First-principles data

compound & space group & system & functional & remark & result \\
\hline
6R-tantalum disulfide & - & In_Ta (site 1 of 2), 1/8 substitution & PBEsol & - & average DOS within approximately ±0.4 eV of the Fermi level 0.442 states/eV per atom \\
SnPbS2 & P3m1, trigonal & H_i^{0}, cell size N_atoms = 36 & HSE12s & - & average DOS within approximately ±0.4 eV of the Fermi level 0.165 states/eV per atom \\
Zn2AuZr & F-43m, cubic & Ni_Zn (next to 4 Au and 4 Zn), 1/16 substitution & BEEF-vdW & - & average DOS within approximately ±0.4 eV of the Fermi level 0.311 states/eV per atom \\
Al6CuNi3Pt2 & Amm2, orthorhombic & - & r²SCAN & - & average DOS within approximately ±0.4 eV of the Fermi level 0.305 states/eV per atom \\
Nb3Ta2C2N3 & P3m1, trigonal & P_C (next to 6 Ta), 1/8 substitution & PBEsol & - & average DOS within approximately ±0.4 eV of the Fermi level 0.432 states/eV per atom \\
CuTi3 & Pm-3n, cubic & V_Ti^{0}, cell size N_atoms = 32 & r²SCAN & - & average DOS within approximately ±0.4 eV of the Fermi level 1.179 states/eV per atom \\
Cr4MoNb & F-43m, cubic & Mo_Cr^{0}, cell size N_atoms = 24 & r²SCAN & - & average DOS within approximately ±0.4 eV of the Fermi level 1.174 states/eV per atom \\
Ag5Au5Ba2 & Pmmm, orthorhombic & - & r²SCAN & - & average DOS within approximately ±0.4 eV of the Fermi level 0.383 states/eV per atom \\
TiMoSe3Te & P3m1 & P substituting for Se (site 2 of 3), 1 in 12 & vdW-DF3-opt2 & - & average DOS within approximately ±0.4 eV of the Fermi level 0.464 states/eV per atom \\
1T-platinum diselenide & - & Cd_Pt, 1/9 substitution & SCAN+rVV10 & - & average DOS within approximately ±0.4 eV of the Fermi level 0.243 states/eV per atom \\
ReW3S2Se6 & Pm, monoclinic & - & HSE06 & doubtful: the cell's symmetry or starting geometry may have kept it from a lower structure & average DOS within approximately ±0.4 eV of the Fermi level 0.158 states/eV per atom \\
GaNiZr4 & I422, tetragonal & Ni_Zr^{0}, cell size N_atoms = 24 & PBEsol & - & average DOS within approximately ±0.4 eV of the Fermi level 1.086 states/eV per atom \\
ZnPd6Cr & Pmmm, orthorhombic & Au_Pd (next to 2 Cr, 8 Pd and 2 Zn), 1/24 substitution & HSE06 & - & average DOS within approximately ±0.4 eV of the Fermi level 0.533 states/eV per atom; spin polarization near EF -23.82 %; M_tot per cell 2.49 Bohr magnetons; maximum local spin moment 3.664 Bohr magnetons \\
Sc3HfGe4Sb4 & I4mm, tetragonal & - & TM & doubtful & average DOS within approximately ±0.4 eV of the Fermi level 0.526 states/eV per atom \\
In2AlN2P & Pm & - & PBEsol & - & average DOS within approximately ±0.4 eV of the Fermi level 0.065 states/eV per atom \\
Y4SiSbTe2 & P2/m & neutral Te vacancy (site 1 of 2), 32-atom cell & HSE06 & - & average DOS within approximately ±0.4 eV of the Fermi level 0.280 states/eV per atom \\
BaPdAg2In4 & R-3m & Cu substituting for Pd, 1 in 4 & PBEsol & - & average DOS within approximately ±0.4 eV of the Fermi level 0.409 states/eV per atom \\
ZrZnGa2 & P4/mmm & - & LDA (VWN) & - & average DOS within approximately ±0.4 eV of the Fermi level 0.287 states/eV per atom \\
ZnMoZrHf & P4mm, tetragonal & Nb_Zr, 1/8 substitution & GAM & - & average DOS within approximately ±0.4 eV of the Fermi level 0.872 states/eV per atom \\
Pt8In2P & Cmmm & Sn substituting for In, 1 in 6 & r²SCAN & - & average DOS within approximately ±0.4 eV of the Fermi level 0.389 states/eV per atom \\
kingstonite (Rh3S4) & - & V_S^{0} (site 1 of 4), cell size N_atoms = 42 & HISS & - & average DOS within approximately ±0.4 eV of the Fermi level 0.171 states/eV per atom \\
AlNiLa & P2_1/c, monoclinic & Cd_Al, 1/8 substitution & MS-B86bl & - & average DOS within approximately ±0.4 eV of the Fermi level 0.606 states/eV per atom \\
Al4Pt3IrCa2 & P-4m2, tetragonal & V_Al^{0} (site 1 of 3), cell size N_atoms = 30 & PBEsol & - & average DOS within approximately ±0.4 eV of the Fermi level 0.387 states/eV per atom \\
PdPt6Fe & P4/mmm, tetragonal & Pd_Fe^{0}, cell size N_atoms = 32 & PBEsol & - & average DOS within approximately ±0.4 eV of the Fermi level 1.130 states/eV per atom; spin polarization near EF -5.18 %; M_tot per cell 14.92 Bohr magnetons; maximum local spin moment 3.272 Bohr magnetons \\